DFT results

Calculations on the (110) surface plane of inverse Heusler Fe2CoGe (4.0 Å film) with LDA yield a largest spin moment on one atom of 2.552 μB.
Calculations on the (100) surface plane of CaScAuTe3 (space group No. 11) (7.8 Å film) with PET-MAD-S 1.6 (machine-learned potential) yield a surface energy of 0.5 J/m2.
With optB86b-vdW, we obtain for substitutional tantalum on the indium site (Ta_In) in rocksalt InTe (1 in 16) (remark: doubtful: it includes the strain energy of another functional's geometry) a substitution energy of 0.9 eV.
Calculations on Ba2AuInO4 (space group No. 123) with optB86b-vdW yield a calculated widest gap near the Fermi level of 1.528 eV and a calculated gap between filled and empty levels of 1.528 eV.
Calculations on the (110) surface plane of Hf3RuPd2 (space group No. 123) (6.8 Å film) with r2SCAN+SOC (remark: doubtful: it includes the strain energy of another functional's geometry) yield a surface energy of 1.7 J/m2.
Calculations on a neutral O vacancy (site 2 of 4) in WV2IrO8 (space group Imm2) (36-atom cell) with PBEsol yield a density of states within about 0.4 eV of the Fermi level of 0.378 states/eV per atom, a spin polarisation near the Fermi level of 53.86 %, a net spin moment of the cell of 5.722 μB and a largest spin moment on one atom of 1.000 μB.
Calculations on LiAlSe2 (space group I-42d) with rSCAN yield a formation energy of -1.3 eV/atom.
With r2SCAN+SOC, we obtain for the (100) surface plane of Ir3Zn7 (space group No. 12) (13.3 Å film) (remark: doubtful: it includes the strain energy of another functional's geometry) a surface energy of 1.8 J/m2.
Calculations on substitutional niobium on the tantalum site (Nb_Ta) (next to 3 Mo and 11 Ta) in Ta6Mo (space group No. 166) (1 in 24) with r2SCAN yield a density of states within about 0.4 eV of the Fermi level of 1.116 states/eV per atom.
Calculations on a neutral missing tellurium atom (v_Te) (site 2 of 3) in ZrTaSeTe3 (space group No. 156) (24-atom cell) with r2SCAN+D3(BJ) yield a density of states within about 0.4 eV of the Fermi level of 0.562 states/eV per atom.
Calculations on a (101) film of TaAs2 (about 10 Å thick, with Ge for the outermost As) with PBEsol yield a density of states within about 0.2 eV of the Fermi level of 0.407 states/eV per atom.
With PBEsol+DMFT, we obtain for TiPt3Si3Ge (space group No. 6) a largest lasting moment of a d shell in the paramagnet of 0.223 μB and a largest instantaneous moment of a d shell of 1.609 μB.
With HSE06, we obtain for the (110) surface plane of Mg2CdN2 (space group No. 139) (6.6 Å film) an ionization potential of 4.7 eV.
With TASK, we obtain for a freestanding sheet of ZrPt2Se5Te (space group No. 8) (2 layers) a calculated band gap of 0.9 eV.
With PBEsol, we obtain for the (11-20) surface plane of TaNbInC (space group No. 187) (4.7 Å film) a surface energy of 2.5 J/m2.
With r2SCAN, we obtain for a neutral Al interstitial in In2Al4P5Sb (space group P3m1) (36-atom cell) a largest shift of a host atom of 0.629 Å.
Calculations on RbTl2TaSe4 (space group No. 121) with HLE16 yield a median energy of the optical transitions of 5.074 eV.
With N12, we obtain for the neutral hydrogen interstitial (H_i) in In8Te2Se3S3 (space group No. 6) (32-atom cell) (remark: doubtful: the moment doesn't fit the electron count, so bands are partly filled on this k-mesh) a net spin moment of the cell of 0.605 μB and a largest spin moment on one atom of 0.088 μB.
With PBEsol, we obtain for a neutral missing indium atom (v_In) (site 3 of 5) in Sr2In7Ge (space group No. 115) (30-atom cell) a density of states within about 0.4 eV of the Fermi level of 0.403 states/eV per atom.
Calculations on the (010) surface plane of Ga2Al2PSb3 (space group No. 8) (4.2 Å film) with HSE06 yield a calculated band gap of 2.1 eV.
With PET-MAD-S 1.6 (machine-learned potential), we obtain for Au2Ag6Sb (space group No. 71) a lowest optical phonon at the zone centre (negative if imaginary) of 46.48 cm⁻¹.
Calculations on F substituting for O in Rb2PdO2 (space group Immm) (1 in 14) with r2SCAN yield a net spin moment of the cell of 1 μB and a largest spin moment on one atom of 0.589 μB.
With MACE-MPA-0 (machine-learned potential), we obtain for neutral tantalum on the hafnium site (Ta_Hf) in HfTaVC2 (space group No. 160) (35-atom cell, from the pure elements) a formation energy of -0.4 eV.
With HSE06, we obtain for neutral gallium on the silicon site (Ga_Si) (4-fold site) in La2Ni4GaSi3 (space group No. 115) (30-atom cell) a density of states within about 0.4 eV of the Fermi level of 0.541 states/eV per atom.